Within r²SCAN+rVV10, one Sn atom on free-standing monolayer InSe with one Se vacancy in the upper face (where it lands from below) is found to have a Hirshfeld atomic spin moment, Sn of 0.00 μB, a net spin magnetization of 0 μB and a nearest-neighbor Sn–Se distance of 2.70 angstrom.